DFT results

| Formula | Symmetry | System | Theory | Remark | Substitutional energy [eV] |
|---|---|---|---|---|---|
| IrWO5 | Amm2 | N substituting for O (next to 2 Ir and 1 W), 1 in 20 | vdW-DF2 | doubtful: it includes the strain energy of another functional's geometry | 2.45 |
| Sc4BiS2 | P21/m | lead-on-bismuth substitution, 1 in every 4 substituted | r²SCAN | - | 0.41 |
| Sc5Pt4Sn | P4/mmm | Zr substituting for Sc (site 3 of 3), 1 in 20 | OFR2 | doubtful: it includes the strain energy of another functional's geometry | 0.54 |
| Al2BP2As | I-4m2 | germanium-on-phosphorus substitution, 1 in every 18 substituted | r²SCAN | - | 1.79 |
| MnTe2 | Cmcm | aluminum-on-manganese substitution, 1 in every 8 substituted | r2SCAN+rVV10 | doubtful: it includes the strain energy of another functional's geometry | 0.71 |
| hexagonal MgB2 | - | ruthenium-on-magnesium substitution, 1 in every 18 substituted | r²SCAN | - | -0.57 |
| PdNb2S4Se2 | C2/m | Al substituting for Pd, 1 in 5 | PET-OMat-S (machine-learned potential) | doubtful: it includes the strain energy of another functional's geometry | -0.49 |
| La2PtGe3 | Pmm2 | Sr substituting for La (next to 8 Ge and 4 Pt), 1 in 8 | BEEF-vdW | doubtful: it includes the strain energy of another functional's geometry | 0.69 |
| CdZnO2 | R3m | selenium-on-oxygen substitution (next to 3 Cd and 1 Zn), 1 in every 16 substituted | MACE-MPA-0 (machine-learned potential) | - | 2.63 |
| Hf2Zr2CN3 | P3m1 | Bi substituting for Zr (next to 6 N), 1 in 8 | r²SCAN | - | 7.28 |
| RuPt9Pd2 | P4/mmm | copper-on-platinum substitution (site 1 of 4), 1 in every 18 substituted | HSE | doubtful: it includes the strain energy of another functional's geometry | -0.40 |
| CaF2-type NiSi2 | - | zirconium-on-nickel substitution, 1 in every 8 substituted | HSE | - | 2.86 |